First-principles data

We ran RPBE//r2SCAN+rVV10 on the ligand transfer F* + AlH(CH3)2 → H* + AlF(CH3)2, which hands H to a top Al atom (originally bonded to 5 F) on AlF3 in the amorphous phase (1.39 nm² cell) (remark: not checked against measurements; one site of one small amorphous model) and found that its energy of the deepest well located, relative to the separated reactants is -1.52 eV and its ΔE_reaction, most strongly bound state found to noninteracting products is 1.28 eV. When the ligand transfer F* + Al(C2H5)3 → C2H5* + AlF(C2H5)2, which hands C2H5 to a top Zr atom (originally bonded to 6 F) on (-111) surface of β-ZrF4 (1.80 nm² cell) is calculated with r2SCAN+rVV10 (remark: not checked against measurements), the energy of the deepest well located, relative to the separated reactants is -1.73 eV and the ΔE_reaction, most strongly bound state found to noninteracting products is 1.83 eV. When the ligand transfer F* + SiHCl3 → Cl* + SiHFCl2, which hands Cl to a top La atom (originally bonded to 9 F) on LaF3(0001) surface (1.33 nm² cell) is calculated with RPBE//r2SCAN+rVV10 (remark: not checked against measurements), the energy of the deepest well located, relative to the separated reactants is -0.19 eV. When the ligand transfer F* + SiCl(CH3)3 → Cl* + SiF(CH3)3, which hands Cl to a top Hf atom (originally bonded to 5 F and 1 O) on amorphous HfO2 with 6.7×10¹⁴ F atoms/cm² (1.19 nm² cell) is calculated with r2SCAN+rVV10 (remark: not checked against measurements; one patch of a glass that a learned potential made; the surface is metastable, as it has a lower form), the energy of the deepest well located, relative to the separated reactants is -1.27 eV and the ΔE_reaction, most strongly bound state found to noninteracting products is 1.12 eV. We ran ωB97M-V//r2SCAN+rVV10 on the ligand transfer F* + SiCl3(CH3) → Cl* + SiFCl2(CH3), which hands Cl to a top Zn atom (originally bonded to 4 F and 1 O) on fluorinated wurtzite ZnO(10-10), with 11.9 F per nm² (1.34 nm² cell) (remark: not checked against measurements; the surface is metastable, as it has a lower form) and found that its energy of the deepest well located, relative to the separated reactants is -1.69 eV and its ΔE_reaction, most strongly bound state found to noninteracting products is 0.65 eV. When the ligand transfer F* + SiCl(CH3)3 → Cl* + SiF(CH3)3, which hands Cl to a top Zn atom (originally bonded to 5 F) on ZnF2(110) surface (1.65 nm² cell) is calculated with RPBE//r2SCAN+rVV10 (remark: not checked against measurements), the energy of the deepest well located, relative to the separated reactants is -0.43 eV and the ΔE_reaction, most strongly bound state found to noninteracting products is -0.02 eV. We ran r2SCAN+rVV10 on the ligand transfer F* + SiCl2(CH3)2 → Cl* + SiFCl(CH3)2, which hands Cl to a top In atom (originally bonded to 6 F) on InF3(01-12) surface (1.17 nm² cell) (remark: not checked against measurements) and found that its energy of the deepest well located, relative to the separated reactants is -1.46 eV and its ΔE_reaction, most strongly bound state found to noninteracting products is 0.67 eV. When the ligand transfer F* + HI → I* + HF, which hands I to a top Sc atom (originally bonded to 5 F) on five-coordinate site of ScF3(100) (1.62 nm² cell) is calculated with ωB97M-V//r2SCAN+rVV10 (remark: not checked against measurements), the energy of the deepest well located, relative to the separated reactants is -1.39 eV and the ΔE_reaction, most strongly bound state found to noninteracting products is 1.35 eV. When the ligand transfer F* + NbCl5 → Cl* + NbFCl4, which hands Cl to a top Ga atom (originally bonded to 5 F) on GaF3(01-12) at its fivefold site (2.01 nm² cell) is calculated with ωB97M-V//r2SCAN+rVV10 (remark: not checked against measurements), the energy of the deepest well located, relative to the separated reactants is -2.43 eV. When the ligand transfer F* + SiCl(CH3)3 → Cl* + SiF(CH3)3, which hands Cl to a top Ga atom (originally bonded to 3 F and 2 O) on F-terminated β-Ga2O3(010) (11.6 F/nm²) (1.37 nm² cell) is calculated with ωB97M-V//r2SCAN+rVV10 (remark: not checked against measurements; the surface is metastable, as it has a lower form), the energy of the deepest well located, relative to the separated reactants is -1.92 eV and the ΔE_reaction, most strongly bound state found to noninteracting products is 1.15 eV. We ran HSE06-D3(BJ)//r2SCAN+rVV10 on the ligand transfer F* + BCl3 → Cl* + BFCl2, which hands Cl to a top Mg atom (originally bonded to 5 F) on MgF2(110) (1.58 nm² cell) (remark: not checked against measurements) and found that its energy of the deepest well located, relative to the separated reactants is -1.28 eV.